We ran r2SCAN+SOC on substitutional Ba on the La site (Ba_La) (6-fold site) in La3Al4Si6 [#164] (1/12 substitution) (remark: doubtful: it includes the strain energy of another functional's geometry) and found that its substitution energy is 0.8 eV. We ran DFT-HSE06 on SrPtSb [#187] and found that its calculated band gap is 0.0 eV. When In2AlSb3 [#36] is calculated with AM05, the density of states within about 0.4 eV of the Fermi level is 0.350 states/eV per atom. When a (100)-oriented Pt8Ni surface [#139] (film thickness 16.5 Å) is calculated with DFT-r2SCAN (remark: doubtful), the surface energy is 2.1 J/m2. We ran r2SCAN+SOC on InAl2B2As5 [#8] and found that its electron effective mass is 0.33 m_e. When a (100)-oriented CdHg2S3 surface [#44] (film thickness 6.2 Å) is calculated with MACE-MPA-0 (machine-learned potential), the surface energy is 0.2 J/m2. We ran DFT-PBEsol on Co substituting for Ir in Hf2MnIr [Fm-3m] (1 in 8) and found that its lattice constant a is 6.347 Å, its mean distance from the doped site to its 8 nearest neighbours is 2.711 Å and its change in volume per atom is -0.743 %. When a neutral Sb self-interstitial (Sb_i) in LiMnSb [#129] (24 atoms/cell) is calculated with DFT-PBEsol (remark: doubtful), the net spin moment of the cell is 0.226 μB and the largest spin moment on one atom is 3.607 μB. When substitutional Pb on the In site (Pb_In) in InBiO2 [#166] (1/7 substitution) is calculated with PET-OMat-S (machine-learned potential), the substitution energy is 1.3 eV. We ran DFT-PBEsol on the (0001) surface of Mg2PtSn [P63/mmc] (12.6 Å film) (remark: doubtful) and found that its density of states within about 0.2 eV of the Fermi level is 0.298 states/eV per atom. When a (110)-oriented Zr4PdAu surface [#123] (film thickness 4.7 Å) is calculated with DFT-HSE06, the density of states within about 0.2 eV of the Fermi level is 0.874 states/eV per atom. When ScAuAg [#123] is calculated with DFT-PBEsol, the density of states within about 0.2 eV of the Fermi level is 0.357 states/eV per atom, the shear modulus (Hill average) is 50.03 GPa, the Young's modulus (Hill average) is 132.0 GPa, the elastic constant C11 is 149.8 GPa, the elastic constant C12 is 114.9 GPa and the elastic constant C13 is 87.79 GPa.